Simulation summary

When BaAgBi (P6₃/mmc) is calculated with r2SCAN+rVV10, the theoretical density is 7.69 g/cm3, the formation energy with respect to competing phases is -53 meV atom⁻¹, the energy of cohesion is 3.44 eV per atom and the Fermi-level density of states is 0.00 per eV per atom.
When Cd₂ZnTe₃ (Cc) is calculated with r2SCAN, the net magnetization is 0.0 μB per atom.